1. tetragonal Sn4Se5 (space group I4/m): hybrid DFT (HSE06) ΔEf -0.34 eV/atom